Computed values

With ωB97M-V/SMD//B3LYP-D4, we obtain for the second intermediate in the aqueous cleavage of the Si-N bond of Si(NH2)(OH)2-NH2 (a cluster model of silicon nitride) by acid hydrolysis with H3O⁺ (3 further explicit waters, etchant at 1 mol/L, associative path; at this point: adduct) a Wiberg index of the scissile Si–N bond to the leaving group of 0.41, an IAO partial charge of the central Si of 1.82 e and a q_IAO(leaving N) of -0.77 e. With ωB97M-V/SMD//B3LYP-D4, we obtain for the third intermediate in the aqueous cleavage of the Si-N bond of Si(NH2)3-NH2 (a cluster model of silicon nitride) by water (helped by H2PO4⁻) (3 further explicit waters, etchant at 1 mol/L, associative path; at this point: adduct) a Wiberg index of the scissile Si–N bond to the leaving group of 0.44, an IAO partial charge of the central Si of 1.71 e and a q_IAO(leaving N) of -0.76 e. With ωB97M-V/SMD//B3LYP-D4, we obtain for the fourth transition state in the aqueous cleavage of the Si-N bond of Si(SiH3)(NH2)2-NHSiH3 (a cluster model of silicon-rich nitride) by water (3 further explicit waters, in pure water, associative path; at this point: Si-N breaks) a Wiberg index of the scissile Si–N bond to the leaving group of 0.16, an IAO partial charge of the central Si of 1.39 e and a q_IAO(leaving N) of -0.99 e. With ωB97M-V/SMD//B3LYP-D4, we obtain for the Si(NH2)2F-N(SiH3)2 cluster model of silicon nitride at the third transition state of Si–N cleavage by H3PO4(aq) (3 further explicit waters, etchant at 1 mol/L, associative path; at this point: Si-O forms) a Wiberg index of the scissile Si–N bond to the leaving group of 0.73, an IAO partial charge of the central Si of 1.85 e, a q_IAO(leaving N) of -1.34 e and a Wiberg bond index of the forming Si–O bond of 0.04. With ωB97M-V/SMD//B3LYP-D4, we obtain for the third intermediate in the aqueous cleavage of the Si-N bond of Si(NH2)3-NHSi(OH)3 (a cluster model of silicon nitride) by HF (3 further explicit waters, etchant at 1 mol/L, associative path; at this point: adduct) a Wiberg index of the scissile Si–N bond to the leaving group of 0.34, an IAO partial charge of the central Si of 1.78 e, a q_IAO(leaving N) of -0.98 e and a Wiberg bond index (WBI) for the new Si-F bond of 0.50. Calculations on the second transition state for Si-N bond cleavage in the silicon nitride cluster model Si(NHSiH3)F2-NHSiH3 by HF in water (3 further explicit waters, etchant at 1 mol/L, associative path; at this point: H transfer) with ωB97M-V/SMD//B3LYP-D4 yield a Wiberg index of the scissile Si–N bond to the leaving group of 0.62, an IAO partial charge of the central Si of 1.92 e and a q_IAO(leaving N) of -1.09 e. Calculations on the sixth intermediate in the aqueous cleavage of the Si-N bond of Si(NH2)2F-NHSiH3 (a cluster model of silicon nitride) by water (helped by H3PO4) (3 further explicit waters, etchant at 1 mol/L, associative path; at this point: adduct) with ωB97M-V/SMD//B3LYP-D4 yield a Wiberg index of the scissile Si–N bond to the leaving group of 0.63, an IAO partial charge of the central Si of 1.79 e and a q_IAO(leaving N) of -1.14 e. Calculations on the fifth transition state in the aqueous cleavage of the Si-N bond of Si(NH2)2F-N(SiH3)2 (a cluster model of silicon nitride) by acid hydrolysis with H3O⁺ (3 further explicit waters, etchant at 1 mol/L, associative path; at this point: 3 H transfers) with ωB97M-V/SMD//B3LYP-D4 yield a Wiberg index of the scissile Si–N bond to the leaving group of 0.56, an IAO partial charge of the central Si of 1.79 e and a q_IAO(leaving N) of -1.28 e. With ωB97M-V/SMD//B3LYP-D4, we obtain for the second intermediate in the aqueous cleavage of the Si-N bond of Si(OH)3-NHSi(OH)3 (a cluster model of silicon nitride) by water (3 further explicit waters, in pure water, associative path; at this point: adduct) a Wiberg index of the scissile Si–N bond to the leaving group of 0.36, an IAO partial charge of the central Si of 1.86 e and a q_IAO(leaving N) of -0.97 e. Calculations on the first intermediate in the aqueous cleavage of the Si-N bond of Si(NH2)3-NHCH3 (a cluster model of SiCN) by water (helped by H3PO4) (3 further explicit waters, etchant at 1 mol/L, associative path; at this point: adduct) with ωB97M-V/SMD//B3LYP-D4 yield a Wiberg index of the scissile Si–N bond to the leaving group of 0.44, an IAO partial charge of the central Si of 1.71 e, a q_IAO(leaving N) of -0.62 e and a Wiberg bond index (WBI) for the new Si-O bond of 0.42. Calculations on the third intermediate in the aqueous cleavage of the Si-N bond of Si(NHSiH3)2(NH2)-NHSiH3 (a cluster model of silicon nitride) by HF2⁻ (3 further explicit waters, etchant at 1 mol/L, associative path; at this point: adduct) with ωB97M-V/SMD//B3LYP-D4 yield a Wiberg index of the scissile Si–N bond to the leaving group of 0.41, an IAO partial charge of the central Si of 1.74 e, a q_IAO(leaving N) of -0.95 e and a Wiberg bond index (WBI) for the new Si-F bond of 0.45. Calculations on the first transition state in the aqueous cleavage of the Si-N bond of Si(NH2)2(OH)-NHSiH3 (a cluster model of silicon nitride) by water (helped by H2PO4⁻) (3 further explicit waters, etchant at 1 mol/L, associative path; at this point: Si-O forms) with ωB97M-V/SMD//B3LYP-D4 yield a Wiberg index of the scissile Si–N bond to the leaving group of 0.81, an IAO partial charge of the central Si of 1.82 e and a q_IAO(leaving N) of -1.20 e. Calculations on the fifth intermediate in the aqueous cleavage of the Si-N bond of Si(NH2)2F-N(SiH3)2 (a cluster model of silicon nitride) by acid hydrolysis with H3O⁺ (3 further explicit waters, etchant at 1 mol/L, associative path; at this point: adduct) with ωB97M-V/SMD//B3LYP-D4 yield a Wiberg index of the scissile Si–N bond to the leaving group of 0.43, an IAO partial charge of the central Si of 1.81 e and a q_IAO(leaving N) of -1.09 e. Calculations on the second intermediate in the aqueous cleavage of the Si-N bond of Si(NH2)3-N(CH3)SiH3 (a cluster model of SiCN) by water (helped by H3PO4) (3 further explicit waters, etchant at 1 mol/L, associative path; at this point: adduct) with ωB97M-V/SMD//B3LYP-D4 yield a Wiberg index of the scissile Si–N bond to the leaving group of 0.73, an IAO partial charge of the central Si of 1.74 e, a q_IAO(leaving N) of -1.02 e and a Wiberg bond index (WBI) for the new Si-O bond of 0.66. Calculations on the fourth transition state in the aqueous cleavage of the Si-N bond of Si(NH2)F2-NH2 (a cluster model of silicon nitride) by water (helped by H3PO4) (3 further explicit waters, etchant at 1 mol/L, associative path; at this point: H transfer) with ωB97M-V/SMD//B3LYP-D4 yield a Wiberg index of the scissile Si–N bond to the leaving group of 0.47, an IAO partial charge of the central Si of 1.89 e and a q_IAO(leaving N) of -0.76 e. With ωB97M-V/SMD//B3LYP-D4, we obtain for the second transition state in the aqueous cleavage of the Si-N bond of Si(NH2)3-NH2 (a cluster model of silicon nitride) by two HF (3 further explicit waters, etchant at 1 mol/L, its parts already together, associative path; at this point: 2 H transfers) a Wiberg index of the scissile Si–N bond to the leaving group of 0.43, an IAO partial charge of the central Si of 1.76 e and a q_IAO(leaving N) of -0.78 e. Calculations on the third intermediate in the aqueous cleavage of the Si-N bond of Si(NH2)3-NHSiH3 (a cluster model of silicon nitride) by water (helped by acetic acid) (3 further explicit waters, etchant at 1 mol/L, associative path; at this point: adduct) with ωB97M-V/SMD//B3LYP-D4 yield a Wiberg index of the scissile Si–N bond to the leaving group of 0.43, an IAO partial charge of the central Si of 1.72 e, a q_IAO(leaving N) of -0.94 e and a Wiberg bond index (WBI) for the new Si-O bond of 0.70. With ωB97M-V/SMD//B3LYP-D4, we obtain for the fourth transition state in the aqueous cleavage of the Si-N bond of SiF3-NHSiH3 (a cluster model of silicon nitride) by water (helped by H2SO4) (3 further explicit waters, etchant at 1 mol/L, its parts already together, associative path; at this point: 2 H transfers) a Wiberg index of the scissile Si–N bond to the leaving group of 0.45, an IAO partial charge of the central Si of 1.95 e and a q_IAO(leaving N) of -0.93 e. With ωB97M-V/SMD//B3LYP-D4, we obtain for the first transition state in the aqueous cleavage of the Si-N bond of Si(NH2)-NH at a corner of the cage Si4(NH)6, whose other corners bear H (a cluster model of silicon nitride) by acid hydrolysis with H3O⁺ (3 further explicit waters, etchant at 1 mol/L, associative path; at this point: Si-O forms) a Wiberg index of the scissile Si–N bond to the leaving group of 0.51, an IAO partial charge of the central Si of 1.73 e, a q_IAO(leaving N) of -0.95 e and a Wiberg bond index of the forming Si–O bond of 0.13. With ωB97M-V/SMD//B3LYP-D4, we obtain for the intermediate in the aqueous cleavage of the Si-N bond of Si(NHSiH3)3-NH2 (a cluster model of silicon nitride) by H2O2 (keeping its O-O bond) (3 further explicit waters, etchant at 1 mol/L, associative path; at this point: adduct) a Wiberg index of the scissile Si–N bond to the leaving group of 0.43, an IAO partial charge of the central Si of 1.69 e, a q_IAO(leaving N) of -0.77 e and a Wiberg bond index (WBI) for the new Si-O bond of 0.49. With ωB97M-V/SMD//B3LYP-D4, we obtain for the first transition state in the aqueous cleavage of the Si-N bond of Si(NH2)2(OH)-NHSiH3 (a cluster model of silicon nitride) by HF with H3O⁺ (3 further explicit waters, etchant at 1 mol/L, its parts already together, associative path; at this point: Si-F forms and H transfer) a Wiberg index of the scissile Si–N bond to the leaving group of 0.83, an IAO partial charge of the central Si of 1.82 e, a q_IAO(leaving N) of -1.19 e and a Wiberg bond index of the forming Si–F bond of 0.08. Calculations on the third transition state in the aqueous cleavage of the Si-N bond of Si(OH)3-NH2 (a cluster model of silicon nitride) by acid hydrolysis with H3O⁺ (3 further explicit waters, etchant at 1 mol/L, associative path; at this point: Si-N breaks) with ωB97M-V/SMD//B3LYP-D4 yield a Wiberg index of the scissile Si–N bond to the leaving group of 0.20, an IAO partial charge of the central Si of 1.91 e and a q_IAO(leaving N) of -0.83 e. Calculations on the sixth transition state in the aqueous cleavage of the Si-N bond of Si(NH2)2F-NHSiH3 (a cluster model of silicon nitride) by H3PO4 with H3O⁺ (3 further explicit waters, etchant at 1 mol/L, its parts already together, associative path; at this point: Si-N breaks) with ωB97M-V/SMD//B3LYP-D4 yield a Wiberg index of the scissile Si–N bond to the leaving group of 0.04, an IAO partial charge of the central Si of 1.90 e and a q_IAO(leaving N) of -1.02 e. Calculations on the second transition state in the aqueous cleavage of the Si-N bond of Si(NH2)3-NHCH3 (a cluster model of SiCN) by water (3 further explicit waters, in pure water, associative path; at this point: Si-N breaks) with ωB97M-V/SMD//B3LYP-D4 yield a Wiberg index of the scissile Si–N bond to the leaving group of 0.07, an IAO partial charge of the central Si of 1.79 e and a q_IAO(leaving N) of -0.69 e. Calculations on the first transition state in the aqueous cleavage of the Si-N bond of Si(OSiH3)2(NH2)-NHSiH3 (a cluster model of silicon oxynitride) by water (3 further explicit waters, in pure water, associative path; at this point: Si-O forms and 3 H transfers) with ωB97M-V/SMD//B3LYP-D4 yield a Wiberg index of the scissile Si–N bond to the leaving group of 0.76, an IAO partial charge of the central Si of 1.77 e, a q_IAO(leaving N) of -1.17 e and a Wiberg bond index of the forming Si–O bond of 0.48. Calculations on the second intermediate (IM2) in Si-N bond cleavage by NH3(aq) in silicon nitride modeled as the cluster Si(NH2)2(OH)-NHSiH3 (3 further explicit waters, etchant at 1 mol/L, associative path; at this point: adduct) with ωB97M-V/SMD//B3LYP-D4 yield a Wiberg index of the scissile Si–N bond to the leaving group of 0.42, an IAO partial charge of the central Si of 1.73 e and a q_IAO(leaving N) of -0.94 e. Calculations on the second intermediate in the aqueous cleavage of the Si-N bond of Si(NHSiH3)F2-NHSiH3 (a cluster model of silicon nitride) by HF with H3O⁺ (3 further explicit waters, etchant at 1 mol/L, its parts already together, associative path; at this point: adduct) with ωB97M-V/SMD//B3LYP-D4 yield a Wiberg index of the scissile Si–N bond to the leaving group of 0.53, an IAO partial charge of the central Si of 1.94 e and a q_IAO(leaving N) of -0.96 e. Calculations on the third TS of H3PO4-promoted hydrolytic Si–N bond scission in aqueous Si(NHSiH3)2F-NHSiH3 (a molecular model of silicon nitride) (3 further explicit waters, etchant at 1 mol/L, associative path; at this point: H transfer) with ωB97M-V/SMD//B3LYP-D4 yield a Wiberg index of the scissile Si–N bond to the leaving group of 0.65, an IAO partial charge of the central Si of 1.80 e and a q_IAO(leaving N) of -1.06 e. With ωB97M-V/SMD//B3LYP-D4, we obtain for the fourth transition state in the aqueous cleavage of the Si-N bond of Si(NH2)2F-NHSiH3 (a cluster model of silicon nitride) by HF2⁻ (2 further explicit waters, etchant at 1 mol/L, associative path; at this point: H transfer) a Wiberg index of the scissile Si–N bond to the leaving group of 0.50, an IAO partial charge of the central Si of 1.86 e and a q_IAO(leaving N) of -1.03 e. Calculations on the fifth transition state in the aqueous cleavage of the Si-N bond of Si(NH2)F2-NH2 (a cluster model of silicon nitride) by H3PO4 (3 further explicit waters, etchant at 1 mol/L, associative path; at this point: 2 H transfers) with ωB97M-V/SMD//B3LYP-D4 yield a Wiberg index of the scissile Si–N bond to the leaving group of 0.49, an IAO partial charge of the central Si of 1.89 e and a q_IAO(leaving N) of -0.77 e. Calculations on the intermediate in the aqueous cleavage of the Si-N bond of Si(OH)3-NHSi(CH3)3 (a cluster model of SiCN) by water (3 further explicit waters, in pure water, associative path; at this point: adduct) with ωB97M-V/SMD//B3LYP-D4 yield a Wiberg index of the scissile Si–N bond to the leaving group of 0.42, an IAO partial charge of the central Si of 1.85 e and a q_IAO(leaving N) of -0.91 e. With ωB97M-V/SMD//B3LYP-D4, we obtain for the intermediate in the aqueous cleavage of the Si-N bond of Si(OH)3-NH2 (a cluster model of silicon nitride) by water (no further explicit waters, etchant at 1 mol/L, associative path; at this point: adduct) a Wiberg index of the scissile Si–N bond to the leaving group of 0.40, an IAO partial charge of the central Si of 1.87 e and a q_IAO(leaving N) of -0.77 e.